Simulation summary

* bare Cu(111), reaction C7H5O2* → C7H5O* + O* at a full inhibitor layer of benzoic acid (bound by PhCOOH → C7H5O2* + ½ H2; 5.4 per nm²), 1.48 nm² cell: optB88-vdW//r2SCAN+rVV10 (remark: r2SCAN+rVV10 missed its lab check on layers' densities and losses; other bonds change too; the products may lie far above their lowest places) ΔE_rxn to the adsorbed products 2.11 eV
* bare TiN(100), reaction Ru(tmm)(CO)3 → Ru(tmm)(CO)2* + CO* (Ru(tmm)(CO)3 = tricarbonyl(trimethylenemethane)ruthenium) at a full inhibitor layer of 2,2,6,6-tetramethyl-3,5-heptanedione (enol) (bound by Hthd → C11H19O2* + ½ H2; 1.7 per nm²), 1.78 nm² cell: rev-vdW-DF2//r2SCAN+rVV10 (remark: not checked against measurements) ΔE, separated reactants → adsorbed products 0.45 eV
* amorphous HfO2 surface with an OH density of 6.7 nm⁻² and chemisorbed O-Co(C5H5)* formed when cobaltocene reacts at O-H* and releases CpH, reaction Co(C5H5)* + H2 → CoH* + CpH, 1.19 nm² cell: ωB97M-V//r2SCAN+rVV10 (remark: not checked against measurements; one patch of a glass that a learned potential made; the precursor's own reaction is doubtful; the reference surface relaxed to a lower form) ΔE, separated reactants → adsorbed products 0.91 eV, net reaction energy with reactants and products at infinite separation 1.50 eV, energy required to desorb the gaseous product 0.59 eV
* a-SiO2 (4.1 OH/nm²), reaction O-[C3H9Si]* + Al(iBu)3 → O-Al(iBu)2* + [C3H9Si]iBu (Al(iBu)3 = triisobutylaluminium) at a full inhibitor layer of (dimethylamino)trimethylsilane (bound by SiMe3(NMe2) + H* → SiC3H9* + C2H7N; 2.8 per nm²), 1.45 nm² cell: r2SCAN+rVV10 (remark: not checked against measurements; one patch of a glass that a learned potential made; the slab has a lower form) ΔE, separated reactants → adsorbed products -0.70 eV, net reaction energy with reactants and products at infinite separation -0.60 eV